| formula | case | theory | remark | result |
|---|---|---|---|---|
| hydroxylated wurtzite ZnO(10-10) with 3.0 on-top OH, 3.0 μ-OH and 3.0 H2O per square nanometre | Cl atom (in BCl2; bonded to B; accepting an H bond from O; one of 2 alike) of the adsorbed product of the step O-H* + BCl3 → O-BCl2* + HCl, coverage 0.75 per nm² | r2SCAN ΔSCF on r2SCAN+rVV10 geometries | not checked against measurements; the product may have lower forms | Cl 2p3/2 core-electron binding energy shift (ΔCEBE) relative to Cl bound to B in an isolated BCl3 molecule -3.18 eV; initial-state component of the Cl 2p3/2 binding energy shift with respect to Cl bound to B in gaseous BCl3 -1.73 eV; Cl 2p3/2 BE shift due to final-state effects, referenced to Cl bound to B in BCl3 vapor -1.45 eV |
| a-In–Ga–Zn–O with cation ratio In:Ga:Zn = 4:1:1 | O atom (bonded to 2 In, 1 Ga and 1 Zn; 3.03 Å from the defect) at an O vacancy holding two H (charge +2; as one H on metal and a hydroxyl; the missing O was bonded to 4 In; nearest metals In at 2.1 Å, In at 2.3 Å, In at 2.5 Å, In at 2.6 Å and Ga at 3.3 Å) | r²SCAN | such values missed their lab check; a learned potential made the glass; the sign means little, as η is near 1 | C_Q (e²qQ/h) of ¹⁷O -3.46 MHz; electric field gradient asymmetry parameter 0.94 |
| amorphous Ga-Zn oxide (Ga:Zn = 1:5) | Zn atom (bonded to 4 O; to 5 O without the defect; 3.94 Å from the defect) at an O vacancy holding one H (charge +1; as H on metal; the missing O was bonded to 2 Ga and 1 Zn; nearest metals Ga at 1.7 Å, Zn at 2.0 Å, Ga at 2.9 Å, Zn at 3.1 Å and Ga at 3.4 Å) | LAK on r2SCAN geometries | such values missed their lab check; a learned potential made the glass | ⁶⁷Zn quadrupole coupling constant (C_Q) -23.6 MHz |
| reaction NiCp2* → Ni(cyclo[CCHCHCHCH])(Cp)* + H* on Ni/Si-terminated NiSi(111) precovered with 3.9 I per nm² | 1.54 nm² cell | optB88-vdW//rev-vdW-DF2 | the same calculation in rev-vdW-DF2 missed its lab check on clean surfaces' barriers | barrier height from the adsorbed reactant to the transition state 0.96 eV; coverage-induced shift of the transition-state energy from its clean-surface value, both relative to the gas phase 0.38 eV |
| c-BN | substitutional O impurity at the N site neighboring a vacancy on the N sublattice, charge +1, spin 1/2, about Cs symmetry, nucleus: B with 4 N at 1.54 to 1.57 Å, 2.3 Å from the atom with the most spin, mean of 2 alike | r2SCAN on HSE06 geometries | this charge is never the stable one; in a test radical the isotropic part was over 25% off the all-electron value | ¹¹B Fermi contact term A_iso 16.7 MHz; A_dip(¹¹B) (A∥ = A_iso + 2A_dip) 0.88 MHz |
| reaction MoCl4* + SiCl3* → MoCl3* + SiCl4* on the Si-terminated Mo5Si3(110) surface | - | harmonic transition-state theory on RPBE//rev-vdW-DF2 | close to its periodic image, so may depend on the cell's size; the barrier may be far too high, as the path may not begin at the reactant's lowest pose; the path's real top is probably higher; only an estimate, as no saddle converged | lg(k_rev/s⁻¹) at 300 °C, site-normalised, unit coverages -10.9 |
| Ni(iPr-amd)2 adsorbed on Al/Ni-terminated NiAl(110) precovered with 2.4 CH3 per nm² | 1.64 nm² cell, iPr-amd: N,N'-diisopropylacetamidinate | r2SCAN+rVV10//rev-vdW-DF2 | the same calculation in rev-vdW-DF2 missed its lab check on clean surfaces | adsorbate binding energy (negative = attractive) -2.56 eV |
| the reaction CH3CH2I* → CH2CH2I* + H* on Mo(110) precovered with 2.9 (CH3)3CN per nm² | 1.75 nm² cell | harmonic transition-state theory on RPBE//rev-vdW-DF2 | the barrier may be too high, as the path starts above the reactants' lowest state; the path may rise further; any barrier to entering the layer is left out; only an estimate, as no saddle converged; further bonds break past the saddle | decadic logarithm of the reactive sticking coefficient at 300 °C in the absence of blocking by the layer -18.8 |
| aqueous oxidation of the Si-Si bond of SiF3-SiH2CH3 (a cluster model of carbon-doped silicon) by H2O2 | 3 further explicit waters, etchant at 1 mol/L, multistep oxidation | DLPNO-CCSD(T)/CBS//B3LYP-D4 plus ωB97M-V/SMD solvation | this method missed its lab check; the change with temperature is unreliable | log10 of the Eyring rate constant per bond (s⁻¹) at 80 °C and 1 M etchant 0.1 |
| Sn diffusion along the coincidence interface of Cu(111) with Al-terminated α-Al2O3(0001) | matched at 13:4 surface cells, rotated by 13.9°, Al2O3 strained by -4.2% and -4.2% | RPBE | the same calculation in r2SCAN missed its lab check; an idealized interface; metastable, as the host can rebuild around the defect; the cell's two interfaces act on each other across the thin layer | relative energy of the Sn interstitial or interstitialcy, referenced to the most stable Sn state there 0.95 eV |
| the aqueous equilibrium [Ru(C2H3O2)2(H2O)4]⁺ + C2H3O2⁻ ⇌ [Ru(C2H3O2)3(H2O)3] + H2O | ligand, in any protonation state: acetate | PBE0-D3(BJ)/SMD//B3LYP-D4 with no outer waters | the same calculation in ωB97M-V/SMD missed its lab check; the method's mean absolute error on like measurements is 10.0 log units | log10 of the stability constant at 25 °C 11.5 |
| CHCHCHCHCH* → CHCHCHCHC* + H* on Pt(111) | - | harmonic transition-state theory on rev-vdW-DF2 | this method missed its lab check on barriers | base-10 logarithm of the forward reaction rate constant in s⁻¹ at 200 °C 8.6; base-10 logarithm of the forward reaction rate constant in s⁻¹ at 300 °C 9.4; base-10 logarithm of the forward reaction rate constant in s⁻¹ at 400 °C 10.0; lg(k_rev/s⁻¹) at 300 °C, site-normalised, unit coverages 7.2 |